First-principles data

With DFT (LDA), we obtain for a sheet of GeSb2Te4 in R3m (1 layer) (remark: doubtful) a conduction band minimum below the vacuum level of 4.91 eV.

With DFT-PBEsol, we obtain for SnGe4 in C2/m an atomic volume of 25.1 A^3/atom.